Computed values

| compound | symmetry | case | functional | bulk modulus [GPa] |
|---|---|---|---|---|
| Hf2Ta2WRu | Pmm2 | 2 + 2 superlattice | MACE-MPA-0 (machine-learned potential) | 200 |
| orthorhombic W2SiGe3 | Amm2 | - | PET-MAD-S 1.6 (machine-learned potential) | 182 |